First-principles data

C8H19AlCl2N2 (space group P2_1) was studied in r²SCAN+D3(BJ) (remark: doubtful: the cell isn't fully relaxed), where its effective mass of electrons equals 1.04 m_0.

Within PBEsol, Fe$_{2}$MnNi$_{2}$Pt (space group Pmmm) is found to have a volume per atom of 12.0 Å³/atom.

Na2ZnTiTe4 (space group I-4) was studied in HSE06, where its computed E$_{g}$ equals 1.69 eV.

Within optB86b-vdW, Rh$_{2}$Si$_{2}$U (space group I4/mmm) is found to have a computed E$_{g}$ of 0.00 eV.

Within SevenNet-l3i5 (machine-learned potential), F$_{3}$IPdRb$_{2}$ (space group Amm2) is found to have a bulk modulus of 15 GPa.

Within PBEsol, B$_{4}$NbTi$_{2}$ (space group Immm) is found to have an electronic density of states near the Fermi level (within about 0.2 eV) of 0.310 states/eV per atom.

Within HSE06@PBE, ordered K$_{0.5}$Li$_{0.5}$Sn$_{2}$Br$_{5}$ (space group I422) (in the KLiSn$_{4}$I$_{10}$ lattice) is found to have a computed E$_{g}$ of 3.29 eV.

MgO$_{6}$Sn$_{2}$Sr (space group R3) was studied in MS1, where its volume per atom equals 12.9 Å³/atom.

Li$_{4}$P$_{2}$Zn (space group R$\bar{3}$m) was studied in PBEsol, where its heat of formation equals -0.55 eV/atom.

Within r2SCAN, tetragonal CoLa$_{2}$O$_{4}$ (space group I4/mmm) is found to have a heat of formation of -2.99 eV/atom.

Within PBEsol, CoGe$_{2}$Ir$_{3}$ (space group P3m1) is found to have a net magnetic moment μ of 0.19 μB per atom.

Within WC, InO$_{4}$ScZn (space group R3m) ((0001) plane strained biaxially by +1%) is found to have a hole effective mass m$_{h}$* harmonically averaged over directions of 0.695 m_0, an E$_{strained}$ − E$_{unstrained}$ of 2.379 meV per atom and an average in-plane stress (tensile positive) of 3.003 GPa.

Within PBEsol, ReRu$_{4}$V$_{5}$ (space group P4/mmm) is found to have an elastic modulus C$_{33}$ of 405.9 GPa, an elastic modulus C$_{44}$ of 112.6 GPa, a Poisson's ratio (Voigt–Reuss–Hill average) of 0.332, a polycrystalline longitudinal elastic wave velocity v$_{l}$ of 6.299 km s⁻¹, an isotropic aggregate V$_{S}$ of 3.156 km s⁻¹ and a Debye temperature from elastic constants of 445.8 K.

Within rev-vdW-DF2, C$_{2}$H$_{4}$O$_{2}$SSe (space group Pc) (under uniaxial strain of -3% in the [010] direction) is found to have a computed E$_{g}$ (direct) of 3.326 eV.

Within SevenNet-l3i5 (machine-learned potential), Cd$_{4}$Ni$_{2}$Pt (space group R$\bar{3}$m) is found to have a volume per atom of 19.5 Å³/atom.

Within HSE06, CoPt$_{4}$Ru$_{2}$Ti (space group P4/mmm) (remark: not the ground state; doubtful) is found to have a lowest zone-center optical phonon frequency (negative if imaginary) of 89.34 cm^-1.